Computed values

formula & symmetry & case & functional & remark & result \\
\hline
TiSiN₂O & Cc & - & GGA-PBEsol & doubtful & hole effective mass (harmonic mean over directions) 2.247 m_0 \\
2H-WSe₂ & - & neutral tungsten vacancy (VW), biaxial ε∥ = +0.8% on (0001), 24 atoms/cell & PBE+D3(BJ) & - & mean outward NN displacement Δr around the defect -0.023 Å; displacement d_max of the most displaced host atom 0.065 Å \\
LaYCu2Sb4 & P4mm & neutral B interstitial, 32-atom cell, from the pure elements & GGA-PBEsol & - & E_form 2.45 eV \\
IrCo(001) slab & C2/m & 4.3 Å slab & MACE-MPA-0 (machine-learned potential) & - & surface formation energy 2.68 J/m2 \\
HfCoNiSi2 & I-4m2 & - & LDA & - & near-Fermi-level density of states (DOS, window half-width ≈ 0.2 eV) 0.754 states/eV per atom; maximum local spin moment 0.000 μ_B \\
α-SnO & - & - & optB86b-vdW & - & near-Fermi-level density of states (DOS, window half-width ≈ 0.2 eV) 0.032 states/eV per atom \\
cubic AlP(110) slab & - & 11.6 Å slab & GGA-PBEsol & - & ionization potential (IP) 5.74 eV \\
Li₄PH(001) slab & I4₁/a & 15.1 Å slab & HSE06@PBE & - & electron affinity χ 1.80 eV \\
ScAlO3 & R32 & F substituting for O (next to 2 Al), 16.7% F & WC & - & total spin magnetic moment of the cell 1 μ_B; maximum local spin moment 0.335 μ_B \\
3R-MoSe₂ & - & two-dimensional crystal, 2-layer stack & r2SCAN+rVV10 & - & cleavage energy 0.37 J/m2 \\
Mg₂AgCuAs₂(001) slab & P4̄m2 & 6.6 Å slab & vdW-DF2 & - & calculated band-gap energy 0.00 eV \\
Ge₅SnSiC₅ & Pm & - & r²SCAN & - & density ρ 5.610 g/cc; average distance from each atom to its closest neighbor 1.938 Å; a-axis lattice constant 6.134 Å; lattice parameter b 3.279 Å; lattice constant c 8.392 Å; conventional-cell β 91.44 degrees \\